Simulation summary

[PBEsol] CaRhSiN(100) slab [P4/nmm, tetragonal], film 7.7 angstroms in thickness: work function Φ = 3.7 eV
[HSE06] Ta2NbWSi8 [P2/m], neutral Ta vacancy (site 1 of 2), 24-atom cell, from the pure elements (remark: doubtful: it includes the strain energy of another functional's geometry): formation enthalpy = 4.9 eV
[HSE06] ScTi₂Ir₉ [P4/mmm, tetragonal], neutral point defect Ti(Sc), 48-atom simulation cell, with respect to the elemental phases (remark: doubtful: it includes the strain energy of another functional's geometry): formation enthalpy = -0.6 eV
[HSE06] Sr5SSe4 [I4/mmm], neutral Se vacancy (site 1 of 2), 30-atom cell, from the pure elements (remark: doubtful: it includes the strain energy of another functional's geometry): formation enthalpy = 4.9 eV
[PBEsol] NaMoO₂ [P-1, triclinic]: DOS within ~0.4 eV of EF = 0.016 states/eV per atom
[r²SCAN] Hf₂Si [I4/mcm, tetragonal], point defect Nb(Hf), Nb doping level: 25%: unit-cell parameter a = 6.440 angstrom, c lattice constant = 5.172 angstrom, doped-site bond distance d_avg, averaged over the 15 nearest neighbours = 3.127 angstrom, relative change in mean atomic volume = -3.561 %
[r2SCAN+SOC] ordered MoP₁.₅As₀.₅(010) slab [Cm, monoclinic], film 9.4 angstroms in thickness (remark: doubtful: it includes the strain energy of another functional's geometry): surface energy σ = 2.3 J m-2
[PBEsol+DMFT] Ti₃TaMo₈(001) slab [Immm, orthorhombic], film 4.8 angstroms in thickness: calculated E_gap = 0.0 eV
[LDA+U] UNI [P4/nmm], sheet, 1 layer: magnetic moment = 0.7 μB per atom
[HSE06] BeHgS₂(100) slab [Pmn2₁, orthorhombic], film 7.4 angstroms in thickness: calculated direct band gap = 3.023 eV
[HSE06] TiCo(001) slab [Cmcm, orthorhombic], film 7.9 angstroms in thickness: work function Φ = 4.4 eV
[PBEsol] YPtAl [Pnma], (010) surface, 6.6 Å film: surface energy σ = 1.6 J m-2
[r²SCAN] MnSe [Pmm2, orthorhombic], point defect Ga(Mn) (7-fold site), 1 out of 12: cell spin magnetic moment = 4 Bohr magnetons, largest local spin magnetic moment μ_spin = 4.405 Bohr magnetons
[LDA] hexagonal close-packed Ru, point defect Al(Ru), 1 out of 36: DOS within ~0.4 eV of EF = 0.842 states/eV per atom
[r²SCAN] In2SbBi [P-4m2], Mg substituting for In, 1 in 16 (remark: doubtful): energy of substitution = -0.1 eV
[HISS] Cs₂PdTeSe [Pmc2₁, orthorhombic]: elastic Debye temperature θD = 111.3 K
[HSE06] Mg2Pt [I4/mcm], (101) surface, 6.3 Å film (remark: doubtful): DOS within ~0.2 eV of EF = 0.304 states/eV per atom
[r²SCAN] SnSi₁₀C [Pm, monoclinic], point defect Al(Si) (site 10 of 10), 1 out of 40: calculated ε(lowest unoccupied) − ε(highest occupied) = 0.000 eV
[PBEsol] TiMo₂NbC₄(010) slab [C2/m, monoclinic], film 7.7 angstroms in thickness: work function Φ = 4.2 eV
[r2SCAN+rVV10] ThSiSe [I4/mmm], Ni substituting for Si, 1 in 10 (remark: doubtful): energy of substitution = 0.9 eV
[PET-OMat-S (machine-learned potential)] ScZr₃Co₈ [R3m, rhombohedral], point defect Lu(Sc), 1 out of 4: energy of substitution = 0.3 eV
[HSE06] Ti₂Nb₂C₃N [R-3m, rhombohedral], point defect Pb(Ti), 1 out of 8: DOS within ~0.4 eV of EF = 0.286 states/eV per atom
[rVV10] VPt₃Se₅Te₃ [P3m1, trigonal]: DOS within ~0.4 eV of EF = 0.428 states/eV per atom, DOS spin polarization near EF = 46.82 %, largest local spin magnetic moment μ_spin = 1.697 Bohr magnetons
[PBEsol] Cr3Si-type Nb₃Si, point defect Mn(Si), Mn doping level: 25%: DOS within ~0.4 eV of EF = 0.903 states/eV per atom
[r²SCAN] FeCoPt2 [Cm], (010) surface, 4.0 Å film: magnetic moment = 1.6 μB per atom
[r2SCAN+rVV10] Y₄CS₃ [I4/mmm, tetragonal]: DOS within ~0.4 eV of EF = 0.285 states/eV per atom
[PBEsol+DMFT] CrP4, (001) film, about 11 Å thick, with Sb for the outermost P: largest persistent d-electron local moment in the paramagnet = 1.278 Bohr magnetons, maximum short-time (τ = 0) d-shell moment = 2.291 Bohr magnetons, mass enhancement factor = 1.937
[PBEsol] VNiSi [Pnma], (010) surface, 7.0 Å film: work function Φ = 4.7 eV
[HISS] IrAlF6 [R-3], (10-10) surface, 4.3 Å film: calculated direct band gap = 4.127 eV
[AM05] Ti₅Al₂C₂N [R-3m, rhombohedral]: DOS within ~0.4 eV of EF = 0.394 states/eV per atom
[HSE06] Ti₅Si₄ [P4₁2₁2, tetragonal]: DOS within ~0.4 eV of EF = 0.443 states/eV per atom
[PET-OMAD-S (machine-learned potential)] BaPd₂Ge [R-3m, rhombohedral]: formation energy from the elements = -0.7 eV atom⁻¹